CaNi2Ga2 [#139] | r2SCAN meta-GGA | real permittivity ε′ at 633 nm: -7.5 | imaginary dielectric function ε2(633 nm): 13
Au4GaSn [Cmc21] | r2SCAN meta-GGA | n(Sn 5s) per atom summed over filled states: 1.7 | occupied Sn 5s band centre relative to EF: -6.97 eV | n(Sn 5p) per atom summed over filled states: 2.6 | occupied Sn 5p band centre relative to EF: -3.76 eV
La2NiCoO6 [#148] | r²SCAN+U | C11: 272 GPa | C12: 136 GPa | C13: 117 GPa | C33: 304 GPa | C44: 78.9 GPa | C14: 7.8 GPa
Sc4AgZn3 [R-3m] | r2SCAN meta-GGA | Sc 3d projected DOS at the Fermi level (states/eV per Sc atom): 1.06 | Ag 4d projected DOS at the Fermi level (states/eV per Ag atom): 0.076 | Zn 3d projected DOS at the Fermi level (states/eV per Zn atom): 0.017
Y5PtSe4 [#139] | r2SCAN meta-GGA | n(Y 4d) per atom summed over filled states: 2.1 | n(Pt 5d) per atom summed over filled states: 9.0 | occupied Pt 5d band centre relative to EF: -3.49 eV | n(Se 4p) per atom summed over filled states: 4.6 | occupied Se 4p band centre relative to EF: -4.98 eV
GdCuO3 [Pnma] | r²SCAN shifted to the HSE06 gap | long-wavelength refractive index: 2.79 | electronic dielectric constant: 7.80 | n at 589 nm: 3.49 | double refraction at long wavelengths: 0.297 | birefringence at a wavelength of 589 nm: 0.264 | E_onset (direct absorption, α = 1/μm): 1.71 eV
Al2O3 [#163] | r2SCAN meta-GGA | ΔEf: -3.22 eV atom⁻¹; vs experiment: Al2O3 (α, R-3c): formation enthalpy -399 kcal/mol (298 K)
ScMn4Si2 [#65] | r2SCAN meta-GGA | mean Bader charge on scandium atoms: 1.60 e | mean Bader charge on manganese atoms: 0.10 e | mean Bader charge on silicon atoms: -1.00 e
C15H11N5O [#2] | r²SCAN+rVV10 | average Bader volume per C atom: 10.3 Å³ | average Bader volume per H atom: 6.1 Å³ | average Bader volume per O atom: 12.8 Å³ | average Bader volume per N atom: 14.0 Å³
Sr3Pd3Ga [#12] | r2SCAN meta-GGA | average Bader volume per Sr atom: 20.9 Å³ | average Bader volume per Pd atom: 32.2 Å³ | average Bader volume per Ga atom: 19.7 Å³
Hf2Pd2In [P4/mbm] | r2SCAN meta-GGA | interband ε2 averaged over 800–2500 nm: 31
Mo5P4 [I4/m] | r2SCAN meta-GGA | worst-axis ρ0λ: 40.0 ×10⁻¹⁶ Ω m²
PbBiPuO6 [#163] | r2SCAN meta-GGA | abs(m_spin) on Pu (SOC): 1.10 μB
La2Cu2Ag [#65] | r2SCAN meta-GGA | bulk modulus: 58 GPa
Nb3V2W4 [P-3m1] | r2SCAN meta-GGA | 400–700 nm absorption cross section per volume of a sphere in water in the small-particle limit: 11 μm²/μm³ | 700–1350 nm absorption cross section per volume of a sphere in water in the small-particle limit: 4.3 μm²/μm³
MgAl2Si6O16 [#1] | r2SCAN meta-GGA | NN Si–O separation: 1.57 Å | NN Al–O separation: 1.70 Å | NN Mg–O separation: 2.01 Å
ScVO2(SeO3)2 [#14] | r2SCAN meta-GGA | hole effective mass along c: 2.1 mₑ | hole eff. mass (b direction): 11 mₑ | effective mass of holes normal to the (100) plane: 21 mₑ
KNaScF5 [#15] | r2SCAN meta-GGA | ΔEf: -3.64 eV atom⁻¹
MgAg4Sb [C2/m] | r2SCAN meta-GGA | theoretical band gap with SOC: 0.00 eV
Ti4AgAl5 [#123] | r2SCAN meta-GGA | modulus of elasticity in shear: 67.1 GPa | modulus of elasticity: 170 GPa | Poisson's ratio σ: 0.26 | ρ: 4.48 g/cm³ | bulk modulus (K): 119 GPa | AU: 1.0
Ba2AuIn3Al4 [#115] | r2SCAN meta-GGA | 400–700 nm absorption cross section per volume of a sphere in water in the small-particle limit: 13 μm²/μm³ | 700–1350 nm absorption cross section per volume of a sphere in water in the small-particle limit: 6.0 μm²/μm³
NaCrGeSe3 [#11] | r²SCAN+rVV10 | mean atomic volume: 22.6 A^3/atom
BaPdGa3 [#63] | r2SCAN meta-GGA | magnitude of CQ(Pd): 82.3 MHz | highest ν_NQR(Pd): 24.2 MHz
Hf4NbRh3 [#47] | r2SCAN meta-GGA | density of states at the Fermi level: 0.58 per eV per atom
Tl2HgUS4 [#10] | r²SCAN+rVV10 | theoretical minimum direct band gap: 0.63 eV | theoretical band gap with SOC: 0.30 eV
LaY2Si6 [P6/mmm] | r2SCAN meta-GGA | worst-axis ρ0λ: 14.5 ×10⁻¹⁶ Ω m²
Pd3AuSn [#15] | r2SCAN meta-GGA | real permittivity ε′ at 633 nm: -6.3 | imaginary dielectric function ε2(633 nm): 14
AgCuPuO5 [C2/c] | r²SCAN+U | average Bader volume per Ag atom: 21.3 Å³ | average Bader volume per Cu atom: 11.4 Å³ | average Bader volume per Pu atom: 13.1 Å³ | average Bader volume per O atom: 13.8 Å³
TaMoAu [#11] | r2SCAN meta-GGA | magnitude of CQ(Mo): 0.419 MHz | highest ν_NQR(Mo): 0.121 MHz
Sc8CuTe3 [#6] | r2SCAN meta-GGA | n(Te 5p) per atom summed over filled states: 4.6 | occupied Te 5p band centre relative to EF: -4.39 eV
Sn4Sb2P [#166] | r²SCAN+rVV10 | average Bader volume per Sn atom: 25.2 Å³ | average Bader volume per Sb atom: 31.4 Å³ | average Bader volume per P atom: 25.3 Å³
C6H20N6O8Pt [#2] | HSE06 hybrid DFT | theoretical bandgap: 4.77 eV